Simulation summary

According to TASK, CdSn3O4 (space group Pmm2) (remark: doubtful: the gap is so narrow that the bands may be inverted) has a harmonic average of the effective mass of holes over crystal directions of 0.390 m₀.
At the AM05 level, ScAuO2 (space group P63/mmc) (under biaxial strain of +1% in the (0001) plane) shows a harmonic average of the effective mass of holes over crystal directions of 0.658 m₀.
According to GGA-PBEsol, CsRbBi2S4 (space group C2) (remark: doubtful) has a harmonic average of the effective mass of holes over crystal directions of 3.019 m₀.
According to r2SCAN+rVV10, In4GaP5 (space group Imm2) has a harmonic average of the effective mass of holes over crystal directions of 0.191 m₀.
At the PBEsol+D3(BJ) level, Mg5Se2Te3 (space group I-4m2) (remark: doubtful) shows a harmonic average of the effective mass of holes over crystal directions of 0.494 m₀.
According to vdW-DF2, RbRhS2 (space group R3m) has a harmonic average of the effective mass of holes over crystal directions of 1.454 m₀.
At the GGA-PBEsol level, KLiBe2P2 (space group P-3m1) (remark: doubtful) shows a harmonic average of the effective mass of holes over crystal directions of 0.439 m₀.
According to GGA-PBEsol, Mg2Si2As3P (space group C2) has a harmonic average of the effective mass of holes over crystal directions of 0.251 m₀, a Hill shear modulus of 28.12 GPa, a modulus of elasticity (Hill average) of 73.80 GPa, a highest Gamma-point phonon wavenumber of the calculated cell of 452.9 cm^-1, a mixing energy relative to MgSiP2 and MgSiAs2 in the I-42d structure of 2.105 meV atom⁻¹ and a ν_VRH of 0.312.
According to r²SCAN, Ca2OS (space group R-3m) has a harmonic average of the effective mass of holes over crystal directions of 0.634 m₀.
At the GGA-PBEsol level, Sc3Y2GaN6 (space group P-6m2) shows a harmonic average of the effective mass of holes over crystal directions of 0.346 m₀, a Hill shear modulus of 55.59 GPa, a modulus of elasticity (Hill average) of 148.6 GPa and a ν_VRH of 0.337.
At the HLE16 level, Sr2YAgTe4 (space group P2/m) shows a harmonic average of the effective mass of holes over crystal directions of 0.626 m₀.
According to mBJ, SrCaLaTaO6 (space group Cm) has a harmonic average of the effective mass of holes over crystal directions of 3.663 m₀.